Simulation summary

DFT-LDA gives Co substituting for Cu in La3Cu4Al4 (space group I-42m) (1 in 12) a density of states within about 0.4 eV of the Fermi level of 0.641 states/eV per atom. DFT (PBEsol) gives a Co atom occupying an Ir lattice site in IrPt2Ni9 (space group P4/mmm, tetragonal) (1/4 substitution) a density of states within about 0.4 eV of the Fermi level of 1.541 states/eV per atom, a spin polarisation near the Fermi level of -40.74 %, a net spin moment of the cell of 28.06 μB and a largest spin moment on one atom of 1.869 μB. r2SCAN meta-GGA predicts that a neutral La vacancy in LaAg5 (space group F-43m, cubic) (24-atom supercell) has a density of states within about 0.4 eV of the Fermi level of 0.469 states/eV per atom. DFT (PBEsol) gives a neutral Sb-on-Nb antisite defect (site 2 of 5) in TaNb12Sb3 (space group Pmmm, orthorhombic) (32-atom supercell) (remark: doubtful: the average over energy may be far from the value at the Fermi level itself, and can even change the other way) a density of states within about 0.4 eV of the Fermi level of 0.725 states/eV per atom. DFT-LDA gives La2AgBi (space group P4/mmm, tetragonal) a density of states within about 0.4 eV of the Fermi level of 0.837 states/eV per atom. r2SCAN meta-GGA gives Pt substituting for Cu in MgLaCu2Si2 (space group C2/m) (1 in 8) a density of states within about 0.4 eV of the Fermi level of 0.351 states/eV per atom. HSE06 hybrid DFT predicts that Pt substituting for Au (site 4 of 4) in Ca2Au8Sn (space group P-1) (1 in 24) has a density of states within about 0.4 eV of the Fermi level of 0.283 states/eV per atom. HSE06 hybrid DFT predicts that ZrCu7Al5 (space group Cm, monoclinic) has a density of states within about 0.4 eV of the Fermi level of 0.226 states/eV per atom. HISS predicts that a neutral Zr-on-Al antisite defect in ScZrTiAl (space group P4/nmm, tetragonal) (32-atom supercell) has a density of states within about 0.4 eV of the Fermi level of 0.726 states/eV per atom. PBEsol+SOC predicts that U2Ir2Tl (space group P4/mbm, tetragonal) has a density of states within about 0.4 eV of the Fermi level of 1.885 states/eV per atom, a largest spin moment on one atom of 0.742 μB and a largest orbital moment on one atom, in size of 1.096 μB. DFT (PBEsol) predicts that Ge5Sn2C (space group Cmm2) has a density of states within about 0.4 eV of the Fermi level of 0.189 states/eV per atom. DFT-LDA predicts that a neutral Y vacancy in YPt6B2 (space group P6/mmm, hexagonal) (54-atom supercell) has a density of states within about 0.4 eV of the Fermi level of 0.312 states/eV per atom.